Computed values

[HSE06, as a correction to r2SCAN+rVV10] (010) triclinic Ac7ZnGa3ThN12 surface [P-1, triclinic]: ionisation energy by HSE06 at the most stable face = 3.89 eV, electron affinity by HSE06 = 1.11 eV